Calculated properties

We ran r²SCAN+rVV10 on V substituting for Sc in YScO2 in R-3m (1 in 7) (remark: doubtful: the moment doesn't fit the electron count, so bands are partly filled on this k-mesh) and found that its net magnetic moment of the simulation cell (spin only) is 1.892 μB and its maximum site-projected spin moment is 1.488 μB.
When Re substituting for Fe in Heusler FeCo2Ge in Fm-3m (1 in 8) is calculated with PBEsol+DMFT, the maximum dynamically screened moment of a d shell in the paramagnetic state is 2.526 μB and the largest instantaneous d-shell magnetic moment is 2.721 μB.